Sn2GeSe3 (P3m1), -1.6% biaxial strain in the (11-20) plane / SOGGA11 (remark: doubtful) / strain-induced change in total energy 5.519 meV atom⁻¹ / average in-plane stress (tensile positive) -2.160 GPa
Na$_2$GeMoN$_4$ (I$\bar{4}$), under uniaxial strain of +0.8% in the [001] direction / HSE / theoretical E$_g$ 2.8 eV
SbP$_3$ (P1) / rVV10 (remark: doubtful) / b 4.429 angstrom / cell length c 5.815 angstrom
Cu$_3$AsSe$_4$ (P$\bar{4}$3m) / DFT-LDA / cell volume per atom 20 Å³/atom
cesium sodium hydride (Cs$_2$Na$_3$H$_5$) (C2/m) / PBEsol+D3 (remark: doubtful) / electron effective mass m* 0.51 m₀
cadmium magnesium sulfide (CdMg$_3$S$_4$) (R3m), at p = 0.5 GPa / HSE / cell volume per atom 23 Å³/atom
silver chromium indium oxide (Ag$_2$CrInO$_4$) (C2/m) / GGA-PBEsol (remark: not the ground state) / a-axis length 5.393 angstrom / b 3.126 angstrom / cell length c 12.43 angstrom / crystallographic density D$_x$ 7.079 g/cm³ / mean NN distance 2.059 angstrom / β (conventional cell) 90.20 degrees
intermetallic Mg$_2$Co$_3$Ga (R$\bar{3}$m), (0001) biaxial strain, ε = -2% / LDA (VWN) / DOS within ~0.2 eV of E$_F$ 0.959 states/eV per atom / spin polarization near E$_F$ -50.91 % / maximum spin magnetic moment on a single atom 1.208 μB
calcium aluminum zirconium oxide (CaAl$_2$ZrO$_6$) (R3) / r²SCAN / formation energy -3.4 eV/atom
intermetallic YPdAu$_4$ (F$\bar{4}$3m) / r²SCAN+SOC / cell volume per atom 19 Å³/atom
Nb$_4$AlC$_2$As (P$\bar{6}$m2) / r²SCAN / a-axis length 3.230 angstrom / cell length c 12.86 angstrom / crystallographic density D$_x$ 7.113 g/cm³ / mean NN distance 2.342 angstrom
chalcopyrite ZnSiAs$_2$ (I$\bar{4}$2d) / evGW0@PBEsol / theoretical lowest direct bandgap 1.439 eV; vs experiment: smallest direct gap 2.12 eV (chalcopyrite, 300 K, A transition, pseudodirect material)
InAlB$_2$P$_4$ (Pm) / PET-OMat-S (machine-learned potential) (remark: without LO-TO splitting) / maximum zone-center phonon frequency (no LO-TO splitting) 708 cm-1
AlWN3 (P21/m) / r²SCAN (remark: without LO-TO splitting) / maximum zone-center phonon frequency (no LO-TO splitting) 1009 cm-1
hafnium tantalum vanadium carbide (HfTa$_2$V$_3$C$_6$) (P4mm) / GGA-PBEsol / theoretical E$_g$ 0.0 eV
BaMnO6SrW (No. 216) / HSE / maximum zone-centre vibrational frequency of the computational cell 858.9 cm-1 / maximum spin magnetic moment on a single atom 4.397 μB
H2AsPZrO6 (P3m1) / rVV10 / cell volume per atom 13 Å³/atom
barium lanthanum gold oxide (BaLaAuO$_4$) (I4mm), in the BaLaCuO$_4$ lattice / OFR2 / theoretical E$_g$ 0.0 eV
intermetallic VW (Fd$\bar{3}$m), in the TaW lattice / r²SCAN / mean NN distance 2.796 angstrom / mean bond length between the V site and its 8 nearest neighbours 2.796 angstrom
MgZn3Si4O12 (C2) / r²SCAN+D3(BJ)-ATM (remark: doubtful: it includes the strain energy of another functional's geometry) / formation energy -2.6 eV/atom
gold aluminum oxide (AuAlO$_2$) (Pna2$_1$) / DD-r²SCANH / theoretical E$_g$ 4.0 eV
Ga$_2$Al$_2$TeS$_3$Se$_2$ (P1) / r²SCAN / formation energy -0.9 eV/atom
intermetallic LiCa$_2$Mg$_3$Au$_6$ (Cmmm) / optB88-vdW / DOS within ~0.4 eV of E$_F$ 0.346 states/eV per atom
RbAuF4 (Immm) / r²SCAN+D3(BJ)-ATM / mean high-frequency relative permittivity 2.488 / mean long-wavelength refractive index 1.577